PBEsol + non-self-consistent spin-orbit coupling on rescaled r2SCAN geometries predicts that a free-standing (111) slab, 0.43 nm thick, of ruthenium aluminide (Pm3̄m, cubic) (5 atomic layers thick, Al-terminated top and bottom, current in the [101̄] direction at 300 K) (remark: not checked against measurements; functionals differ widely on its moments) has a conductivity normalised by its bulk value at the same constant τ of 0.295. RPBE on rescaled PBEsol geometries predicts that a free-standing (111) slab, 0.41 nm thick, of cobalt aluminide (Pm3̄m, cubic) (5 atomic layers thick, Al-terminated top and bottom, current in the [101̄] direction at 300 K) (remark: not checked against measurements) has a conductivity normalised by its bulk value at the same constant τ of 1.01.